Computed values

We ran DFT-r2SCAN on MgZrN2 (I41/amd) and found that its highest LO frequency of the IR-active modes is 717 cm-1. We ran r²SCAN+SOC on tetragonal Ag6SiO8S (I4_1/amd, #141) (remark: The undoped crystal's own electrons and holes change the coefficient by 10 μV/K or more up to 10¹⁹ per cm³ at 300 K, up to 10²⁰ at 600 K and up to 10²⁰ at 900 K, and the second set's often at heavier doping and lower temperature too. Those values, of which some even have their sign reversed, hang on the gap, and on giving electrons and holes the same relaxation time. r2SCAN usually makes a gap too narrow. HSE06 gives these bands a gap of 0.90 eV) and found that its thermoelectric power of the undoped crystal parallel to the a axis at room temperature is -52 μV/K, its thermoelectric power of the undoped crystal parallel to the a axis at 600 K is -53 μV/K, its thermoelectric power of the undoped crystal parallel to the a axis at 900 K is -75 μV/K, its undoped thermopower at room temperature with ∇T along c is -137 μV/K, its undoped thermopower at 600 K with ∇T along c is -110 μV/K and its undoped thermopower at 900 K with ∇T along c is -118 μV/K. We ran DFT-r2SCAN on LaNi4Si (Cmmm) (remark: without LO-TO splitting) and found that its maximum zone-center phonon frequency (no LO-TO splitting) is 367 cm-1. When orthorhombic CoLaB3O7 (Cmme, #67) is calculated with r²SCAN+U, the heat capacity per unit mass at constant volume and 298 K is 0.507 kJ/(kg K). When linarite (PbCuSO6H2) is calculated with r²SCAN+rVV10 and HSE06, the clamped-ion dielectric permittivity ε(∞) is 3.29, the ionic dielectric constant ε_ion is 9.96, the refractive index n is 1.81, the refractive index anisotropy (Δn) is 0.049, the sub-bandgap reflectance is 0.084 and the electronic dipole polarizability is 12.6 Å³ per formula unit. In the lab, PbCuSO6H2 (P21/m) shows a refractive index of 1.83 (linarite, at 589 nm, birefringent, single value) and a size of the birefringence of 0.05 (linarite). We ran r²SCAN+U on monoclinic CrBiAsO6 (C2, #5) and found that its energy above the convex hull is 42 meV per atom, its density is 6.72 g/cm3 and its formation energy with SOC is -1.609 eV per atom. When M-fergusonite terbium orthoniobate (600 K) is calculated with DFT-r2SCAN, the lattice thermal conductivity along the a axis within a single 100 nm grain is 2.4 W/(m·K), the lattice thermal conductivity κ_L of an individual 100 nm crystallite along the b axis is 2.0 W/(m·K) and the κ_L along c in a single 100 nm grain is 2.5 W/(m·K). When β-V3S is calculated with DFT-r2SCAN, the thermal pressure coefficient along the a axis at room temperature is 4.8 MPa/K, the b-axis thermal pressure coefficient at room temperature is 4.8 MPa/K and the compressive thermal stress along c per unit temperature rise in a fixed cell at room temperature is 5.9 MPa/K.